DFT results

crystal, case, theory, remark, result
the gas-phase abstraction MoOF4 + SiH3 → MoOF3 + SiH3F, -, r2SCAN-D4//ωB97X-D3(BJ), the same calculation in ωB97M-V missed its lab check on transition metals' reaction enthalpies, reaction enthalpy at 298 K -140.2 kJ/mol
gas-phase oxidative addition of HCl to PtCl₂(CO) to form PtHCl₃(CO), -, PW6B95-D3(BJ)//ωB97X-D3(BJ), the same calculation in ωB97M-V missed its lab check on transition metals' reaction enthalpies, reaction enthalpy at 298 K 7.4 kJ/mol
gas-phase reaction BH3 → BH2 + H, -, r2SCAN+rVV10//PBE0-D3(BJ), not checked against measurements, reaction enthalpy at 298 K 420.8 kJ/mol
vapor-phase ligand metathesis of WOF₄ with AlH(CH₃)₂ giving WH(O)F₃ and Al(CH₃)₂F, -, r2SCAN-D4//ωB97X-D3(BJ), not checked against measurements, reaction enthalpy at 298 K -52.6 kJ/mol
gas-phase proton-transfer reaction RhCl₃ + HI → RhCl₂I + HCl, -, r2SCAN-D4//ωB97X-D3(BJ), the same calculation in ωB97M-V missed its lab check on transition metals' reaction enthalpies; a ground state's spin is unsure, reaction enthalpy at 298 K -78.6 kJ/mol
the gas-phase reaction SiCl4 → SiCl3 + Cl, -, CCSD(T)//PBE0-D3(BJ), -, reaction enthalpy at 298 K 452.2 kJ/mol
gas-phase reaction TaEtCl4 → TaHCl4 + C2H4, -, CCSD(T)//PBE0-D3(BJ), not checked against measurements, reaction enthalpy at 298 K 120.6 kJ/mol
gas-phase reaction SnEtCl3 → SnHCl3 + C2H4, -, CCSD(T)//PBE0-D3(BJ), not checked against measurements, reaction enthalpy at 298 K 132.3 kJ/mol
gas-phase reaction Ge(NEt2)4 → GeH(NEt2)3 + EtN=CHMe, -, r2SCAN-D4//PBE0-D3(BJ), not checked against measurements, reaction enthalpy at 298 K 88.2 kJ/mol
the gas-phase protolysis MoO2I2 + HCOOH → MoO2(HCOO)I + HI, -, PBE0-D3(BJ)//ωB97X-D3(BJ), the same calculation in ωB97M-V missed its lab check on transition metals' reaction enthalpies, reaction enthalpy at 298 K 36.6 kJ/mol
gas-phase reaction SiH4 + HF → SiH3F + H2, -, r2SCAN-D4//PBE0-D3(BJ), -, reaction enthalpy at 298 K -114.2 kJ/mol
gas-phase reaction Zn(NMe2)2 + H2O → Zn(NMe2)(OH) + HNMe2, -, ωB97M(2)//PBE0-D3(BJ), not checked against measurements, reaction enthalpy at 298 K -24.7 kJ/mol
vapor-phase ligand metathesis of B(CH₃)₃ with Si₂H₆ giving BH(CH₃)₂ and CH₃SiH₂SiH₃, -, PW6B95-D3(BJ)//ωB97X-D3(BJ), not checked against measurements, reaction enthalpy at 298 K 12.1 kJ/mol
the gas-phase reaction Ru(dmap)3 + H2O → Ru(OH)(dmap)2 + Hdmap, dmap: 1-dimethylamino-2-propoxo, r2SCAN-D4//PBE0-D3(BJ), not checked against measurements, reaction enthalpy at 298 K 24.2 kJ/mol
the gas-phase reaction TiHCl3 → TiCl2 + HCl, -, r2SCAN-D4//PBE0-D3(BJ), not checked against measurements, reaction enthalpy at 298 K 253.5 kJ/mol
gas-phase reaction Ru(MeCp)(dmpd) + H2 → Ru(MeCp)H + Hdmpd, "dmpd: 2,4-dimethylpentadienyl", r2SCAN-D4//PBE0-D3(BJ), not checked against measurements, reaction enthalpy at 298 K 278.9 kJ/mol
gas-phase reaction Ir(EtCp)(cod) → IrH(cod) + cyclo[C(CHCH3)CHCHCHCH], "cod: 1,5-cyclooctadiene", ωB97M(2)//PBE0-D3(BJ), not checked against measurements, reaction enthalpy at 298 K 381.4 kJ/mol
gas-phase reaction TaF4(NHMe) → TaHF4 + HN=CH2, -, CCSD(T)//PBE0-D3(BJ), not checked against measurements, reaction enthalpy at 298 K 231.7 kJ/mol
gas-phase reaction SiCl3(CH2CH2CH3) + Si(OOH)(OSiH3)3 → Si(OSiH3)3(OOSiCl2(CH2CH2CH3)) + HCl, second reactant: a molecular model of a hydroperoxide; surface modeled: silica, PW6B95-D3(BJ)//ωB97X-D3(BJ), not checked against measurements, reaction enthalpy at 298 K -15.4 kJ/mol
reaction of MoBr₄ with SiH₄ to form Mo(SiH₃)Br₃ and HBr in the gas phase, -, r2SCAN-D4//ωB97X-D3(BJ), not checked against measurements, reaction enthalpy at 298 K 99.0 kJ/mol
the gas-phase reaction ZrCp2Cl2 → ZrCpCl2 + Cp, -, r2SCAN-D4//PBE0-D3(BJ), not checked against measurements, reaction enthalpy at 298 K 349.3 kJ/mol
gas-phase reaction GaMe2(OiPr) → GaHMe2 + Me2CO, -, r2SCAN-D4//PBE0-D3(BJ), not checked against measurements, reaction enthalpy at 298 K 119.8 kJ/mol
the gas-phase reaction cyclo[CH(CH2CH3)CH2CH2CH2CH2] → cyclo[CH(CH2)CH2CH2CH2CH2] + CH3, -, PBE0-D3(BJ), not checked against measurements, reaction enthalpy at 298 K 363.6 kJ/mol; reaction entropy at 298 K and 1 bar 176 J/(mol K)
gas-phase reaction As(vinyl)3 → AsH(vinyl)2 + C2H2, -, CCSD(T)//PBE0-D3(BJ), not checked against measurements, reaction enthalpy at 298 K 154.7 kJ/mol
gas-phase reaction Si(CH3)2(N(CH3)2)2 + SiH(OSiH3)3 → Si(CH3)2(N(CH3)2)(Si(OSiH3)3) + HN(CH3)2, second reactant: a molecular model of a hydride; surface modeled: silica, PBE0-D3(BJ)//ωB97X-D3(BJ), not checked against measurements, reaction enthalpy at 298 K 63.1 kJ/mol
gas-phase reaction Zr(N(CH3)2)3Cp → Zr(CH3NCH2)(N(CH3)2)Cp + HN(CH3)2, -, ωB97M(2)//PBE0-D3(BJ), not checked against measurements, reaction enthalpy at 298 K 204.4 kJ/mol
gas-phase proton-transfer reaction Al(CH₃)₂Cl + HCOOH → Al(HCOO)(CH₃)₂ + HCl, -, PBE0-D3(BJ)//ωB97X-D3(BJ), -, reaction enthalpy at 298 K -34.3 kJ/mol
gas-phase reaction InCl2(NEtMe) → InHCl2 + MeN=CHMe, -, CCSD(T)//PBE0-D3(BJ), not checked against measurements, reaction enthalpy at 298 K 79.9 kJ/mol
gas-phase reaction Ru(Me-amd)2 + H2O → Ru(OH)(Me-amd) + HMe-amd, "Me-amd: N,N'-dimethylacetamidinato", ωB97M(2)//PBE0-D3(BJ), not checked against measurements, reaction enthalpy at 298 K 134.8 kJ/mol
gas-phase ligand exchange Zn(CH3)2 + Zn(C2H5)2 → Zn(C2H5)(CH3) + Zn(C2H5)(CH3), -, r2SCAN-D4//ωB97X-D3(BJ), not checked against measurements, reaction enthalpy at 298 K 0.2 kJ/mol
reaction of TiBr₄ with Si₂Cl₆ to form Ti(SiCl₃)Br₃ and SiBrCl₃ in the gas phase, -, CCSD(T)//ωB97X-D3(BJ), not checked against measurements, reaction enthalpy at 298 K 73.1 kJ/mol
gas-phase abstraction reaction of H atoms with NbI₅ to give NbI₄ and HI, -, ωB97M-V//ωB97X-D3(BJ), this method missed its lab check on transition metals' reaction enthalpies, reaction enthalpy at 298 K -198.3 kJ/mol; Gibbs energy of reaction at 100 °C and 1 bar -217.9 kJ/mol; Gibbs energy of reaction at 200 °C and 1 bar -223.0 kJ/mol; Gibbs energy of reaction at 300 °C and 1 bar -227.9 kJ/mol; Gibbs energy of reaction at 400 °C and 1 bar -232.6 kJ/mol